{"compound": "wurtzite AlN", "system": "C-on-Al substitution, charge +2, spin 1/2, about Cs symmetry, nucleus: Al with 4 N at 1.85 to 2.04 Å, 5.15 Å from the atom with the most spin, mean of 2 alike", "method": "HSE", "²⁷Al CQ [MHz]": 12.5, "EFG asymmetry (Vxx − Vyy)/Vzz": 0.26, "Voronoi spin population of the atom [electrons]": 0.000}
{"compound": "alpha-Al2O3", "space_group": "R-3c", "system": "Zn on Al's site, charge +1, spin 1, about C3 symmetry, nucleus: Al with 6 O at 1.84 to 1.96 Å, 1.9 Å from the atom with the most spin, mean of 3 alike", "method": "HSE", "remark": "the sign means little, as η is near 1", "²⁷Al CQ [MHz]": -2.52, "EFG asymmetry (Vxx − Vyy)/Vzz": 0.94}
{"compound": "wurtzite GaN", "space_group": "P63mc", "system": "Al on Ga's site next to a vacancy of Ga, charge -1, spin 1, about C1 symmetry, nucleus: Al with 4 N at 1.80 to 1.92 Å, part of the defect, 3.87 Å from the atom with the most spin", "method": "r²SCAN on HSE06 geometries", "²⁷Al CQ [MHz]": -8.02, "Voronoi spin population of the atom [electrons]": -0.001}
{"compound": "orthorhombic Si2N2O", "space_group": "Cmc21, No. 36", "system": "vacancy–Al defect pair (V(N)–Al(Si)), charge -1, spin 1/2, about C1 symmetry, nucleus: Al with 1 O at 1.73 Å and 2 N at 1.85 to 1.86 Å, part of the defect, 2.69 Å from the atom with the most spin", "method": "DD-PBE0 on HSE06 geometries", "²⁷Al CQ [MHz]": 7.20, "Voronoi spin population of the atom [electrons]": 0.098}